monoclinic ZrO2 (P21/c), vanadium (V, which isn't a vacancy) on Zr's site, charge -2, spin 3/2, about C1 symmetry, nucleus: O with 3 Zr at 2.10 to 2.23 Å and 1 V at 2.26 Å, 2.26 Å from the atom with the most spin; DD-PBE0 on HSE06 geometries; ¹⁷O A_iso -1.61 MHz; A_dip(¹⁷O) (A∥ = A_iso + 2A_dip) 0.59 MHz; ¹⁷O quadrupole coupling constant 0.41 MHz; atomic spin population (Voronoi partitioning) 0.032 electrons
cubic Mo (Im-3m), pair of substitutional tungsten (replacing molybdenum) and interstitial oxygen atoms, 108-site supercell, pair separation 3.79 Å, 1 common host neighbor, O coordinated by 4 Mo; r²SCAN; d_min(O-Mo) 1.94 Å
β-Ga2O3 (C2/m), complex formed by a Si atom occupying a Ga lattice site and a Be atom occupying a Ga lattice site (Si_Ga–Be_Ga), q = 0, 4-fold coordinated Ga site, host Ga–O bond lengths 1.84–1.87 Å; r²SCAN (remark: such values missed their lab check); initial-state O 1s core-level shift ΔEB with respect to the perfect crystal for the atom at 0.9 Å from the defect centre -0.09 eV; initial-state O 1s core-level shift ΔEB with respect to the perfect crystal for the atom at 2.2 Å from the defect centre -0.71 eV; initial-state O 1s core-level shift (CLS, binding-energy scale) from the perfect lattice for one atom in the shell 2.3 Å from the defect center, ranked 3rd of the shell's 3 site classes by decreasing value -0.65 eV; initial-state O 1s core-level binding energy shift relative to the pristine crystal for an atom 2.3 Å from the defect center (2nd highest value among 3 inequivalent site types at that distance) 0.08 eV; initial-state O 1s BE shift vs. pristine bulk (one atom at 2.3 Å from the defect center, highest-valued of 3 distinct environments there) 0.41 eV; O 1s binding energy shift from the defect-free crystal in the initial-state approximation, for one atom 3.0 Å from the defect centre (lower value of 2 site types at this distance) -0.67 eV
A-type La2O3, Ge atom occupying a La lattice site (Ge_La), charge -2, spin 1/2, about C1 symmetry, nucleus: La with 7 O at 2.34 to 2.88 Å and 1 Ge at 3.25 Å, 3.25 Å from the atom with the most spin; PBEsol on HSE06 geometries (remark: this charge is never the stable one; the isotropic part lacks core polarization); ¹³⁹La isotropic hyperfine coupling constant -5.65 MHz; axial component T of the ¹³⁹La A-tensor (A∥ = a_iso + 2T) 1.01 MHz
reaction cyclo[C(CH3)N(CH3)SiN(CH3)]* → SiN(C(CH3)(NCH3))(CH3)* on Ni/Si-terminated NiSi(010) (axes b < a < c); rev-vdW-DF2; silicon-nitrogen distance in the activated complex (bond being broken) 2.65 Å; magnitude of the imaginary vibrational wavenumber at the saddle point, slab kept rigid 102 1/cm; net atomic Bader charges summed over the adsorbate in the transition state -1.04 e; E_ZPE(TS) − E_ZPE(IS) -0.02 eV
anatase TiO2 (I41/amd), In on Ti's site; G₀W₀@r2SCAN + r2SCAN relaxation energies (remark: a charge may not be stable; the host's gap is unsure; the carriers probably lie mostly on the host's atoms; not converged with the cell's size; not checked against measurements); (+2/+3) level relative to the valence band maximum 0.85 eV
ring-opening step cyclo[CCCHCHCHCH]* -> CCHCHCHCHC* on the Pt(111) surface; harmonic transition-state theory on optB88-vdW//rev-vdW-DF2 (remark: the same calculation in rev-vdW-DF2 missed its lab check on barriers); log₁₀ of the forward rate constant kf (s⁻¹) at 200 °C -1.2; log₁₀ of the forward rate constant kf (s⁻¹) at 300 °C 1.4; log₁₀ of the forward rate constant kf (s⁻¹) at 400 °C 3.1; log₁₀ of the backward rate constant kb (s⁻¹) at 300 °C 0.7
orthorhombic Ni2Si (Pnma), Pd diffusing interstitially, b is the shortest and c the longest lattice vector; PBEsol on r2SCAN geometries (remark: not checked against measurements; the whole cell distorts, so it may depend on the cell's size); Em along [010] 1.39 eV; activation energy for migration in three dimensions 1.46 eV; dissolution energy of Pd at the rate-limiting saddle point (reference: bulk palladium) 4.57 eV
the aqueous oxidation of the Si-H bond of SiH2(GeH3)-H (a cluster model of SiGe) by peracetic acid with HF, 3 further explicit waters, etchant at 1 mol/L, its parts already together, an alternative to the lowest path found, one-step oxidation; ωB97M-V/C-PCM//B3LYP-D4 (remark: this method missed its lab check); activation free energy at 25 °C (largest rise from the reactants or any earlier minimum) 148.4 kJ mol⁻¹
SiF2I2/Ti5Si3(0001) with mixed Si/Ti termination; detailed balance with unit sticking on rev-vdW-DF2 (remark: this method missed its lab check on binding energies; the program warned about an electronic state; an adsorbate has partly split); log10 of the rate constant for desorption in s⁻¹ at 200 °C -10.8; log10 of the rate constant for desorption in s⁻¹ at 300 °C -6.0; log10 of the rate constant for desorption in s⁻¹ at 400 °C -2.6
gaseous BBr3(SMe2), name: tribromo(dimethyl sulfide)boron; G0W0@ωB97X-D3(BJ)//ωB97X-D3(BJ) (remark: not checked against measurements); binding energy of occupied level 13 counted down from the HOMO, degenerate levels counted once 21.4 eV; binding energy of occupied level 14 counted down from the HOMO, degenerate levels counted once 23.3 eV; binding energy of occupied level 15 counted down from the HOMO, degenerate levels counted once 23.4 eV; binding energy of occupied level 16 counted down from the HOMO, degenerate levels counted once 23.9 eV; binding energy of occupied level 17 counted down from the HOMO, degenerate levels counted once 24.4 eV; binding energy of occupied level 18 counted down from the HOMO, degenerate levels counted once 26.9 eV
otherwise H-saturated Si(110) surface, band of the symmetric Ge-B stretch of BH2 bonded to two Ge (one mode per cell) at the reacting site after the step B2H6(g) → BH3* + BH3(g) (at two bonded surface atoms (bare Ge and bare Ge)), cell area 1.3 nm²; PBEsol (remark: the product may have lower forms); average length of the stretching bonds 2.181 Å